Calculated properties

Formula; Symmetry; System; Functional; Remark; Isotropic hf interaction constant a of ⁶⁹Ga [MHz]; ⁶⁹Ga anisotropic hyperfine parameter b (A∥ = a + 2b) [MHz]
wurtzite gallium nitride; P63mc, no. 186; Sc-Cd pair (Sc_Ga–Cd_Ga), charge 0, spin 1/2, about Cs symmetry, nucleus: Ga with 4 N at 1.93 to 1.95 Å, 1.95 Å from the atom with the most spin; PBEsol on HSE06 geometries; the isotropic part lacks core polarization; -47.6; 1.61